tetragonal RhScLaSi$_{2}$ [I$\bar{4}$m2], Sn on the Si site (SnSi), on 1 of 10 sublattice sites; BLYP (remark: doubtful: it includes the strain energy of another functional's geometry); substitution energy E$_{sub}$: 0.68 eV
monoclinic GaIn$_{6}$Sb$_{7}$ [C2/m], Zn on the In site (ZnIn) (site 1 of 3), on 1 of 18 sublattice sites; PET-MAD-S 1.6 (machine-learned potential); substitution energy E$_{sub}$: 0.46 eV
monoclinic SbP$_{5}$ [Cm], Te on the P site (TeP) (site 2 of 5), on 1 of 30 sublattice sites; PBEsol+D3(BJ) (remark: doubtful: it includes the strain energy of another functional's geometry); substitution energy E$_{sub}$: 0.10 eV
hexagonal CsAlF4 [P-62m], Ga substituting for Al, 1 in 6; PET-OMat-S (machine-learned potential); substitution energy E$_{sub}$: 3.74 eV